Formula & Symmetry & System & Theory & Remark & Result \\
\hline
hexagonal zirconium germanide (ZrGe₂) & P6/mmm & - & r²SCAN & - & density of electronic states g(E) within roughly 0.2 eV on either side of the Fermi level 0.516 states/eV per atom; mean magnitude of the group velocity on the Fermi surface 6.981 10⁵ m/s; energy difference ΔE with respect to the P6222 phase 418.0 meV atom⁻¹ \\
cubic yttrium copper oxide (YCuO₃) & Pm-3m & - & vdW-DF-cx & - & density of electronic states g(E) within roughly 0.2 eV on either side of the Fermi level 0.203 states/eV per atom \\
ZrIr2Au & P4/mmm & -1% uniaxial strain along [001] & r²SCAN & - & density of electronic states g(E) within roughly 0.2 eV on either side of the Fermi level 0.719 states/eV per atom; mean magnitude of the group velocity on the Fermi surface 3.528 10⁵ m/s; ΔE vs. the undeformed cell 1.097 meV atom⁻¹; σ (uniaxial, tension positive) -2.408 GPa \\
trigonal tantalum cobalt nickel silicide (Ta₃CoNi₂Si₃) & P3m1 & - & r²SCAN & - & density of electronic states g(E) within roughly 0.2 eV on either side of the Fermi level 0.550 states/eV per atom \\
tetragonal Cr₂PtPdNi₂ intermetallic & P4/mmm & - & r²SCAN+SOC & not the ground state; doubtful & density of electronic states g(E) within roughly 0.2 eV on either side of the Fermi level 1.016 states/eV per atom \\
rhombohedral NbCo₃NiAg intermetallic & R3m & external pressure of 6 GPa & LDA & - & density of electronic states g(E) within roughly 0.2 eV on either side of the Fermi level 1.179 states/eV per atom; spin polarization ratio near the Fermi energy -43.31 %; largest local magnetic moment (spin contribution) 0.764 μ_B \\
tetragonal Ir₅Cu intermetallic & P4/mmm & - & LAK & - & density of electronic states g(E) within roughly 0.2 eV on either side of the Fermi level 0.901 states/eV per atom \\
ZrNi6Zn & P-6m2 & - & HISS & - & density of electronic states g(E) within roughly 0.2 eV on either side of the Fermi level 0.230 states/eV per atom; spin polarization ratio near the Fermi energy 35.08 %; largest local magnetic moment (spin contribution) 0.852 μ_B \\